When the (100) surface of CaRhSi (space group P4/nmm) (8.2 Å film) is calculated with HSE06 hybrid DFT (remark: doubtful: it includes the strain energy of another functional's geometry), the surface energy per unit area is 1.20 J m⁻².
When a (10-11) slab of hafnium nitride (Hf3N4) (space group R-3m) (film thickness 14.6 Å) is calculated with mTASK, the conduction band minimum below the vacuum level is 3.04 eV.
We ran DFT-LDA on a free-standing 2D crystal of BiTeSe4 (space group P2/m) (4L) and found that its cleavage energy is 0.34 J m⁻².
We ran PET-OMAD-S (machine-learned potential) on La4Ag3Cu intermetallic (space group P4/mmm) and found that its V/N is 25.6 Å3/atom.